Calculations on Ir incorporated on the C sublattice (Ir_{C}) in 3C-silicon carbide (F-43m) with DD-RSH-CAM yield a distance between Ir and its nearest neighbor Si in the +1 charge state of 2.19 Å and an off-center displacement of Ir (charge state +1) of 0.00 Å.